1. rutile-type silicon dioxide: rigid-ion Morse (force field) energy difference ΔE with respect to the P3121 phase 258.9 meV atom⁻¹